## Sn2GeSeS2 in Cm, no. 8
PBEsol results
density: 5.405 g/cm3
mean nearest-neighbor separation: 2.682 Å
cell length a: 20.93 Å
b: 4.008 Å
lattice constant c: 7.038 Å
conventional unit-cell parameter β: 109.4 degrees

## NbAu2 in Cmcm
r2SCAN results
density: 15.53 g/cm3
mean nearest-neighbor separation: 2.850 Å
cell length a: 8.590 Å
b: 5.028 Å
lattice constant c: 4.822 Å
⟨d⟩ from the Au site to its 12 NNs: 2.910 Å

## CaTaNO2 in P4mm, no. 99
HSE06 results
density: 6.635 g/cm3
mean nearest-neighbor separation: 2.020 Å
cell length a: 3.850 Å
lattice constant c: 4.509 Å
⟨d⟩ from the Ca site to its 12 NNs: 2.891 Å

## Al3GaN2AsSb in Pmm2, no. 25
r2SCAN results
density: 4.331 g/cm3
mean nearest-neighbor separation: 2.128 Å
cell length a: 3.163 Å
b: 8.290 Å
lattice constant c: 5.488 Å
mean separation ⟨d⟩ between aluminum and its 2 closest neighbors: 1.843 Å